r2SCAN+rVV10 gives CuIn3P2S2 (#115) a ρ of 4.78 g cm⁻³, an energy above the lowest-energy combination of other phases of 15 meV/atom and an E_coh per atom of 3.64 eV atom⁻¹.

r2SCAN+D4 predicts that orthorhombic BiSbSe3 has a net magnetic moment μ of 0.00 μB per atom.

r2SCAN predicts that a (001) slab of CaZr2Rh3 (#123) has a surface energy σ of 1.00 J/m².

PBEsol predicts that HfTa5Mo6 (#71) has a net magnetic moment μ of 0.00 μB per atom.

r2SCAN gives Er6InGa2 (#71) (remark: 4f moments left out) a net magnetic moment μ of 0.00 μB per atom.

r2SCAN+U predicts that K6Co2O7 (#14) has a ρ of 2.84 g cm⁻³ and an energy above the lowest-energy combination of other phases of -14 meV/atom.

r2SCAN predicts that Zr5Pb3Te (#193) has a ρ of 9.55 g cm⁻³, an energy above the lowest-energy combination of other phases of 35 meV/atom, an E_coh per atom of 4.85 eV atom⁻¹ and a Fermi-level density of states of 0.29 per eV per atom.

r2SCAN+rVV10 gives a (1-10) slab of Sr3Ga2O6 (#1) a surface energy σ of 1.19 J/m².

HSE06 predicts that NaLa(CO3)2 (#26) has a calculated band gap E_g of 6.63 eV.

r2SCAN gives a (10-12) slab of Nb4GaC3 (#194) a surface energy σ of 2.41 J/m².

r2SCAN+rVV10 gives NaLiBi (#59) a ΔE_f of -0.52 eV atom⁻¹.

optB86b-vdW gives Ti3Nb2 (#139) a mean atomic volume of 17.1 Å3/atom.